## La2Ni2GeSi (P-6m2), neutral Ge vacancy, 24-atom cell
r²SCAN results
DOS within ~0.4 eV of EF: 0.855 states/eV per atom